DFT results

- Ag5Cu (Pmmm, #47): vdW-DF-cx (remark: doubtful: it includes the strain energy of another functional's geometry) heat of formation 0.05 eV per atom
- K2SrSnS4 (I-42m), -3% biaxial strain in the (001) plane: DFT-r2SCAN lattice strain perpendicular to the (001) planes 0.891 %
- Nb3Ru (Pm-3n, #223): DFT-r2SCAN heat of formation -0.25 eV per atom
- MnAgZnIn (P4mm, #99), -2.25% uniaxial strain along [110]: DFT-r2SCAN volume per atom 16.8 Å³ per atom
- LaGd2In3 (P4/mmm, #123): PET-OMat-S (machine-learned potential) (remark: doubtful: it relaxed to a cell whose proportions differ from the given one's by over 8%) heat of formation -0.52 eV per atom
- Nb4CN3 (P2/m, #10): r2SCAN+SOC volume per atom 10.8 Å³ per atom
- Ag2BiGaSe4 (I-4, #82): PET-MAD-S 1.6 (machine-learned potential) volume per atom 28.5 Å³ per atom
- Cu2GeO3 (Cc, #9): optB88-vdW (remark: doubtful: the gap is so narrow that the bands may be crossed or inverted) computed smallest valence-to-conduction band gap at the same k-point 0.193 eV
- Hf2ZnCd (P4/mmm, #123): DFT-HSE06 average Fermi velocity 4.474 10⁵ m/s
- InAlP2 (P-4m2, #115), +3% biaxial strain in the (100) plane, other dimensions held: DFT-r2SCAN average nearest-neighbor distance 2.487 Å, minimum first-shell distance around In 2.569 Å, d_max from In to its first coordination shell 2.598 Å
- Na2MgHgF6 (R3, #146), +1% uniaxial strain along [1-100], other dimensions held: DFT-r2SCAN average nearest-neighbor distance 2.078 Å, minimum first-shell distance around Na 2.231 Å, d_max from Na to its first coordination shell 2.388 Å
- Al4P2AsSb (P3m1): GFN1-xTB (tight binding) (remark: without LO-TO splitting) top zone-centre optical mode 416 cm^-1